DFT results

Crystal	Space group	Case	Theory	Result
hexagonal Ca4Tm9H4O8F15	#186	-	r²SCAN	density 7.09 g/cm³; energy above competing phases 25 meV/atom
rhombohedral Hf3Be4C5	#166	-	r²SCAN	energy of formation -0.6 eV/atom
hexagonal Ge2Sb2Te5	P-3m1	(0001) surface	r2SCAN+D4	surface energy 0.1 J/m2
Hf2Pt2InSb	I-42d	-	r²SCAN	volume 21 Å³/atom
monoclinic Ta2W3Si10 (20-1) surface	#12	-	r²SCAN	work function 4.4 eV
tetragonal In16O17 (100) surface	#119	-	r²SCAN	surface energy 0.8 J/m2
GdAlO3 perovskite (121) surface	-	-	r²SCAN	surface energy 1.6 J/m2
trigonal Mg2AsI3Br4	#147	-	HSE06	net moment 0.0 μB/atom
cubic SrThAs2	#227	-	r2SCAN+rVV10	density 6.65 g/cm³; energy above competing phases -88 meV/atom; cohesive energy 5.20 eV/atom
tetragonal BeF2	#137	temperature: 300	r2SCAN+rVV10	lattice thermal conductivity along c at 300 K by the Boltzmann equation in r2SCAN 0.67 W/(m K)
tetragonal SrFe2Al4Si2	#123	-	r2SCAN, with independent particles	film's extinction coefficient k at 365 nm 2.40; film's refractive index n at 365 nm 2.66
orthorhombic YSn2	#63	spin-orbit: if heavy	Ziman's formula (on r2SCAN's electron-phonon coupling, with PBEsol's spin-orbit correction)	rise of the phonon-limited resistivity with temperature at 300 K in r2SCAN, with any correction for spin-orbit coupling 0.347 % per K
trigonal Ba10Ru6O31	#157	-	r²SCAN	shear modulus 23 GPa; Young's modulus 61 GPa
rhombohedral Li3Ti4O8	#166	-	r²SCAN	plasmonic quality −ε1/ε2 at 555 nm 0.00; reflectance at 555 nm 10 %
Si2TeSe3	C2	-	r2SCAN+rVV10	bulk modulus 25 GPa
orthorhombic MgPt3O6	#65	-	r²SCAN	volume 11 Å³/atom